Calculated properties

With r2SCAN, we obtain for a (110)-oriented AlNiRuTi surface [P4mm] (8.6 Å thin film) a vacuum work function of 4.57 eV.
Calculations on the (11-20) surface of delta-WN [P-6m2] (7.1 Å film) with PBEsol yield a vacuum work function of 4.60 eV. In the lab, WN (phase not stated) shows a work function of 5 eV (capacitor top electrode material).